Calculated properties

r2SCAN+rVV10 gives BaInAsTe (space group P21/c) an E$_{form}$ of -1.02 eV per atom. hybrid DFT (HSE06) predicts that Lu$_2$Te$_3$ (space group R-3m) has a calculated E$_g$ (direct) of 2.45 eV and a calculated SOC-corrected band gap of 1.28 eV. r2SCAN+rVV10 gives Sc2Ta2W3Re2 (space group I4mm) an E$_{form}$ of 0.02 eV per atom. DFT (r2SCAN) predicts that Cs2TeBrClF4 (space group P-1) has a density of 3.78 g/cc and an energy of cohesion of 3.32 eV per atom. DFT (r2SCAN) gives SrAl$_2$ThO$_6$ (space group R32) a net magnetization of 0.00 μB per atom. hybrid DFT (HSE06) predicts that Li$_4$Ca$_2$Si$_2$S$_3$ (space group R-3m) has a calculated E$_g$ (direct) of 2.40 eV. DFT (r2SCAN) gives Ag$_7$Ga$_6$Te$_{13}$ (space group C2) an E$_{compound}$ − E$_{competing}$ phases of 16 meV per atom and a DOS at the Fermi level of 0.27 per eV per atom. DFT (r2SCAN) gives a (101)-oriented surface of Ni$_5$CuGe$_2$ (space group I4/mmm) (treated as non-magnetic) a surface energy of 1.57 J/m2.